Simulation summary

crystal	space group	system	method	remark	V/N [Å³ per atom]
RbK₄CuO₂S	P4/mmm	-	hybrid DFT (HSE06)	-	27
Ga5Al3As8	Amm2	-	DFT-PBEsol	-	23
RbNaH₂I₄	I222	-	HISS	-	36
ordered In₀.₂₅Ga₀.₇₅As	P4̄3m	-	SG4	-	24
titanium aluminum oxide Ti₆Al₂O	P3̄m1	-	DFT (LDA)	-	14
LaZn₄In intermetallic	Cmmm	-	HSE03	-	20
Y2NiZn	Amm2	-	SevenNet-l3i5 (machine-learned potential)	-	22
ScTi2N3	Immm	-	DFT (r2SCAN)	-	10
LuAl intermetallic	Pm3̄m	-	vdW-DF-C09	-	21
mercury indium bismuth selenide HgIn₄Bi₄Se	R3m	-	DFT (r2SCAN)	-	37
Ge₃Se₄O₂	P1	-	PET-OMAD-S (machine-learned potential)	-	23
TiMoNi₂Zn₂ intermetallic	P3̄m1	-	HSEsol+SOC	-	13
indium phosphide In₃P₂	R3̄m	-	DFT-PBEsol	-	22
TiV₂Au intermetallic	F4̄3m	-	vdW-DF-cx	-	15
Cs3TeO4F	P-43m	+1.5% biaxial strain in the (111) plane	DFT (r2SCAN)	-	27
potassium aluminum silicide KAlSi	P6̄m2	-	DFT-PBEsol	doubtful: two programs disagree under PBEsol	28